When Sc2AlRu3 [P-3m1, no. 164] is calculated with revPBE (remark: doubtful: it includes the strain energy of another functional's geometry), the mixing enthalpy with respect to Pm-3m ScRu and Pm-3m AlRu is 12.43 meV/atom.